First-principles data

- amorphous multicomponent oxide with In, Ga and Zn cations in a mole ratio of 2:1:3, Zn atom (bonded to 4 O at 1.94 to 2.02 Å), defect-free, quenched sample 5: r2SCAN with semicore states (remark: such values missed their lab check; a learned potential made the glass) quadrupole coupling C_Q of ⁶⁷Zn -20.1 MHz
- breaking of the Si-O bond in a cluster model of SiO$_{2}$, SiF$_{3}$-OSiH$_{3}$, on reaction with HF in the aqueous phase, 1 further explicit water, etchant at 1 mol/L, associative path: ωB97M-V/SMD//B3LYP-D4 (remark: this method missed its lab check) gas-phase electronic part of the Gibbs energy barrier at 25 °C 138.9 kJ/mol, continuum solvation part of the Gibbs energy barrier at 25 °C -132.3 kJ/mol, zero-point part of the Gibbs energy barrier at 25 °C 9.5 kJ/mol, thermal enthalpy part of the Gibbs energy barrier at 25 °C 0.1 kJ/mol, entropic (-TΔS) part of the Gibbs energy barrier at 25 °C 42.2 kJ/mol
- a regular In atom (as a self-trapping site) near the interface of amorphous HfO2 on amorphous In3GaZn2O8, 3.1 Å into the amorphous In3GaZn2O8 from interface 1, at a site bonded to 5 O: HISS (remark: one site in one model; shallow levels aren't counted) stable charge across the gap of amorphous In3GaZn2O8 0.00 e
- reaction in which water breaks the Si-F bond of aqueous Si(OH)$_{3}$-F, 4 further explicit waters, in pure water, associative path: DLPNO-CCSD(T)/CBS//B3LYP-D4 plus ωB97M-V/SMD solvation (remark: this method missed its lab check) Gibbs energy barrier at 25 °C (largest rise from the reactants or any minimum reached first) 88.7 kJ/mol, log10 of the Eyring rate per bond in s⁻¹ (25 °C, in pure water) -2.7